Q: What does transition-state theory on optB88-vdW//r2SCAN+rVV10 give for the reaction HfCp(OMe)3 → Hf(OMe)3* + C5H5* (HfCp(OMe)3 = (cyclopentadienyl)trimethoxohafnium) on bare W(110) (1.13 nm² cell, gas at 10 Pa) (remark: r2SCAN+rVV10 missed its lab check on sticking probabilities; with estimated vibrations)?
A: The log10 of the rate constant from the adsorbed state in s⁻¹ at 250 °C is -0.4.

Q: What does DFT-HSE06 give for an O atom (bonded to 2 Si at 1.57 to 1.81 Å with an angle of 153°; 0.0 Å from the defect's centre; 3.1 Å into the amorphous SiO2 from the interface) at an O dangling bond (backed by one Si) (charge -1; 3.1 Å into the amorphous SiO2 from the interface) in a stack of model structure 4 for the SiO<sub>2</sub>-on-Si(001) system (remark: one small model of the interface)?
A: The ground-state intrinsic atomic orbital (IAO) charge on the oxygen atom is -0.93 e.

Q: What does ωB97M-V//r2SCAN+rVV10 give for the reaction Al(Me2amd)* + 2 F* → Al vacancy + AlF2(Me2amd)(g) (Me2amd = N,N'-dimethylacetamidinate) at a top Al atom (originally bonded to 4 F and 2 O) on non-crystalline AlOF (rebuilt surface structure, A<sub>cell</sub> = 1.39 nm²) (remark: not checked against measurements; one site of one small amorphous model)?
A: The desorption energy of the etching product is 5.52 eV.

Task: estimate the r2SCAN on r2SCAN+rVV10 geometries result for a W atom (in F4W; bonded to 4 F, and to Mo of the surface) of the adsorbed product of the step WF5* → WF4* + F* (earlier: WF6 dissociates at its bond to F) on clean Mo(110) (coverage 0.89 × 10¹⁴ cm⁻²) (remark: the product may have lower forms).
Answer: Bader charge on W in the ground state 1.68 e, Bader charge on W in the core-hole state, including the charge of the hole 1.33 e and change in adsorbate Bader electron population from the ground state to the core-hole state (overestimates electron transfer) 1.26

Task: estimate the RPBE + transition-state theory with r2SCAN vibrations result for the vacancy left by removing one Lu atom from the Lu/Si-terminated (001) surface of CrB-type LuSi (ideal, unreconstructed surface) (remark: the same calculation in r2SCAN missed its lab check on pure metals' adatoms; this ideal face wouldn't be stable in equilibrium).
Answer: log10 of the defect diffusivity along [100] in cm²/s at 300 °C -16.1, log10 surface mass diffusivity δD [cm³/s], stoichiometric crystal, [100] direction, 100 °C -42.8, log10 surface mass diffusivity δD [cm³/s], stoichiometric crystal, [100] direction, 300 °C -31.3 and log10 surface mass diffusivity δD [cm³/s], stoichiometric crystal, [100] direction, 400 °C -28.1

Task: estimate the r2SCAN + Boltzmann transport result for single H adsorbate per surface cell on the (010) surface of MnP-type RhSi (in-plane cell area 142 Å²) (remark: this method missed its lab check on pure metals).
Answer: drift-momentum loss fraction 1 − p on electron scattering (specular = 0) 0.769, ⟨Δρ·d⟩ per surface, average over current directions, thick film 153.24 μΩ cm nm, thickness-normalized surface resistivity contribution, Δρ·t per surface, thick film, [100] current direction 255.47 μΩ cm nm, thickness-normalized surface resistivity contribution, Δρ·t per surface, thick film, [001] current direction 51.10 μΩ cm nm, non-specular (diffuse) scattering cross section per defect 5.5 Å² and resistivity-thickness product increment from surface defects, per unit areal density (1 nm⁻²), referenced to the clean surface 10.93 μΩ cm nm

Task: estimate the LAK result for Ti<sub>3</sub>B<sub>4</sub> in Immm, no. 71 (crystal structure from r²SCAN, cell edges a, b, c in order of increasing length).
Answer: a-axis ρ₀λ figure of merit in the constant-mean-free-path approximation 8.68 ×10⁻¹⁶ Ω m², resistivity–mean free path product for transport along b, constant-λ approximation 19.6 ×10⁻¹⁶ Ω m², resistivity–mean free path product for transport along c, constant-λ approximation 22.2 ×10⁻¹⁶ Ω m² and ratio λ/⟨σ⟩ of mean free path to direction-averaged conductivity (constant λ) 14.2 ×10⁻¹⁶ Ω m²

Q: What does DFT-HSE06 give for Zr on Ge's site in rutile GeO2 in P42/mnm (with the pure elements as reservoirs) (remark: a hybrid suits this metal reservoir poorly; not checked against measurements)?
A: The E<sub>form</sub> (E<sub>F</sub> at midgap) is -4.33 eV, the thermodynamically stable charge state at E<sub>F</sub> = E<sub>VBM</sub> + E<sub>g</sub>/2 is 0.00 e and the formation energy (charge 0, Fermi level at VBM) is -4.33 eV.

Task: estimate the rev-vdW-DF2 with HSE06 band edges result for the Zr<sub>Al</sub> defect in ordered In<sub>0.75</sub>Al<sub>0.25</sub>As in P-43m, no. 215 (ordered structure, atoms exchanged with the bulk elements) (remark: not checked against measurements).
Answer: E<sub>form</sub> (E<sub>F</sub> at midgap) 0.31 eV and thermodynamically stable charge state at E<sub>F</sub> = E<sub>VBM</sub> + E<sub>g</sub>/2 1 e

Q: What does r2SCAN with half a core hole give for an O atom (neighbours Ga at 1.85 Å (which has 4 O), Zn at 1.89 Å (4 O), Zn at 1.94 Å (4 O)) in amorphous In-Ga-Zn oxide (In:Ga:Zn = 1:3:6) (defect-free, quenched sample 3, 1 eV broadening, energy scale calibrated to ZnO's measured peak) (remark: such values missed their lab check; a learned potential made the glass)?
A: The leading-edge position of the O K-edge XAS at σ<sub>abs</sub> = 0.25 Mb is 532.06 eV, the O K-edge XAS centroid (528–548 eV) is 539.17 eV, the energy of the 1st of 3 peaks in the oxygen K-edge X-ray absorption spectrum is 535.9 eV, the O K-edge absorption peak energy (2nd of 3 peaks) is 538.1 eV and the position of the 3rd of 3 oxygen K-edge X-ray absorption peaks is 547.0 eV.

Q: What does r2SCAN+rVV10 give for a free-standing (101) film of 5 cation layers cut from tetragonal (P42/nmc) Hf0.5Zr0.5O2 (indexed on a 3.6 × 3.6 × 5.2 Å cell, Hf and Zr in alternate planes, with 1 HCl taken up on each face per 45 Å² cell) (remark: not checked against measurements)?
A: The γ<sub>surf</sub> (mean of both faces, relative to the crystal and free HCl at 0 K) is 0.74 J m-2, the relative energy ΔE taking the bulk m-phase (P21/c) and isolated HCl at 0 K as zero is 303.9 meV per cation, the E<sub>rel</sub> of the parent crystal (reference: bulk monoclinic P21/c) is 94.9 meV per cation and the ΔE<sub>ads</sub> per HCl vs. the bare slab (exothermic if negative) is -2.151 eV.

Q: What does ωB97M-V//ωB97X-D3(BJ) give for the gas-phase dissociation Mg(OH)(OEt)⁻ → Mg(OEt) + OH⁻ (remark: not checked against measurements)?
A: The dissociation energy (T = 0 K) is 3.20 eV.

Q: What does HSE06-D3(BJ)//r2SCAN+rVV10 with a CCSD(T) cluster correction give for the reaction H2S(g) → SH* + H* (dissociative adsorption) at the two atoms of one dimer (bare Si and bare Si) on 2×1-reconstructed Si(001), otherwise H-terminated (2.36 nm² surface cell) (remark: r2SCAN+rVV10 missed its lab check on barriers)?
A: The surface reaction barrier from the adsorbed reactant, E<sub>act</sub> is 0.16 eV, the saddle-point energy relative to the separated reactants is -0.49 eV and the reverse barrier relative to an intermediate state is 2.22 eV.

Task: estimate the ωB97M-V/SMD//B3LYP-D4 with 12 explicit outer waters plus a DLPNO-CCSD(T) correction found without them result for the equilibrium in water between reactants [VO<sub>2</sub>(OH)<sub>2</sub>]⁻ + H<sub>3</sub>PO<sub>4</sub> and products [VO<sub>2</sub>(H<sub>2</sub>PO<sub>4</sub>)(OH)]⁻ + H<sub>2</sub>O (ligand, in any protonation state: phosphate) (remark: not checked against measurements, and ωB97M-V/SMD's mean absolute error on binding constants is 1.8 log units; a large T1 diagnostic).
Answer: logarithm of the equilibrium constant (log_10 K) at 25 °C 4.4

Task: estimate the PBEsol on rescaled r2SCAN geometries result for the H<sub>i</sub> defect in TiAlN<sub>2</sub> in I4<sub>1</sub>/amd, no. 141 (at 1 bar H<sub>2</sub>, assuming no compound formation) (remark: not checked against measurements).
Answer: log10 of the hydrogen solubility (atoms per host atom) at 100 °C -35.9, log10 of the hydrogen solubility (atoms per host atom) at 400 °C -21.4 and log10 of the hydrogen solubility (atoms per host atom) at 800 °C -14.6

Q: What does r2SCAN ΔSCF on HSE06 geometries give for the mean line of the regular O atoms inside the amorphous Al2O3 in a stack of Al<sub>2</sub>O<sub>3</sub> on (0001) GaN (remark: one small model of the interface; the glass has partly ordered)?
A: The O 1s XPS binding energy from the valence-band edge of GaN, calibrated with one measured peak is 530.07 eV.